Computed values

According to HSE06 hybrid DFT, substitutional nitrogen (N_O) with additional hydrogen near the a-HfO₂/a-In₂O₃ heterointerface (5.5 Å into the a-In₂O₃ from interface 1) (remark: one site in one model; one charge is only metastable; the glass itself may hold the carrier; the passivant doesn't stay bonded at the defect; includes a wider rearrangement of the stack; an unsure charge correction; this method missed its lab check) has an E(+4/+2) − E_V, with E_V of amorphous In₂O₃ of 2.74 eV.